Computed values

Crystal  Symmetry  Functional  Calculated E$_{g}$ (G0W0, no excitonic correction) [eV]
orthorhombic GaMg$_{2}$SbN$_{4}$  Pmn2$_{1}$  G₀W₀@r2SCAN, before the exciton  3.01
BaSr4O5  R-3m  G₀W₀@r2SCAN, before the exciton  4.92